{"compound": "In2 Se4 Sn1", "space_group": "R3m", "system": "ordered R3m structure with 10% unlike-atom pairs", "method": "r2SCAN+rVV10", "DOS near E_F (about ±0.4 eV) [states/eV per atom]": 0.254, "relative energy vs. the R-3m ordering with 40% heteroatomic pairs [meV/atom]": 11.05}
{"compound": "NiGe2 (nickel digermanide)", "space_group": "Fm-3m", "method": "r2SCAN", "remark": "without LO-TO splitting", "highest-frequency Γ mode without LO–TO splitting [cm^-1]": 204}